Formula	Case	Theory	Remark	Intrinsic E_c from the steepest slope of the path (forward) [MV/cm]	Backward-switching intrinsic E_c, from the steepest gradient of the energy–polarization path [MV/cm]
anion-doped polar o-Hf₀.₅Zr₀.₅O₂ with 3.12% of the anion sites occupied by N and 1.56% of the O sites vacant as charge compensation	biaxially strained (0%) (111) film, single Hf₁₆Zr₁₆O₆₁N₂ SQS, coherent polarization reversal, O-crossing path through Pbcm (cation planes traversed)	LDA	the same calculation in r2SCAN+rVV10 missed its lab check; real films switch at far lower fields	20.1	19.7